At the the study of adsorption in HSE06+D4 (starting from r2SCAN's structures) level, BeGeAs2(110) [I-42d] (slab: large) shows a ΔE_ads(CO) at the HSE06-D4 level of -0.90 eV.
According to the study of adsorption in HSE06+D4 (starting from r2SCAN's structures), CuNiVO4(010) [Cmcm] has a ΔE_ads(CO) at the HSE06-D4 level of -0.75 eV, a ΔE_ads(H2O) at the HSE06-D4 level of -0.96 eV and an E_ads(CO) − E_ads(H2O) (HSE06+D4) of 0.21 eV.
According to the study of adsorption in HSE06+D4 (starting from r2SCAN's structures), AgCuZnSiS4(100) [Pna21] has a ΔE_ads(CO) at the HSE06-D4 level of -0.56 eV.
At the the study of adsorption in HSE06+D4 (starting from r2SCAN+rVV10's structures) level, the (0001) surface of ReCl3 [R-3m] shows a ΔE_ads(CO) at the HSE06-D4 level of -0.16 eV.
At the the study of adsorption in HSE06+D4 (starting from r2SCAN's structures) level, Ni5OF8(10-3) [P-1] (slab: large) shows a ΔE_ads(CO) at the HSE06-D4 level of -0.97 eV.
According to the study of adsorption in HSE06+D4 (starting from r2SCAN's structures), the (110) facet of beryllium telluride (BeTe) [F-43m] has a ΔE_ads(CO) at the HSE06-D4 level of -0.90 eV.
According to the study of adsorption in HSE06+D4 (starting from r2SCAN+rVV10's structures), the (110) surface of alpha-NiMoO4 [C2/m] (slab: large) has a ΔE_ads(CO) at the HSE06-D4 level of -0.49 eV.
At the the study of adsorption in HSE06+D4 (starting from r2SCAN+rVV10's structures) level, the (110) surface of AuAlTe2 [I-42d] (slab: large) shows a ΔE_ads(CO) at the HSE06-D4 level of -0.38 eV.
At the the study of adsorption in HSE06+D4 (starting from r2SCAN's structures) level, Co4Sc3Cr2V3O16(100) [P21] shows a ΔE_ads(CO) at the HSE06-D4 level of -1.38 eV.
At the the study of adsorption in HSE06+D4 (starting from r2SCAN's structures) level, Li8Th3ZrTe12(001) [C2] (slab: large) shows a ΔE_ads(CO) at the HSE06-D4 level of -0.88 eV.
According to the study of adsorption in HSE06+D4 (starting from r2SCAN's structures), Ba3InAs3(100) [Pnma] has a ΔE_ads(CO) at the HSE06-D4 level of -0.57 eV.
According to the study of adsorption in HSE06+D4 (starting from r2SCAN's structures), the (100) surface of NaCuSe [Pnma] has a ΔE_ads(CO) at the HSE06-D4 level of -0.33 eV.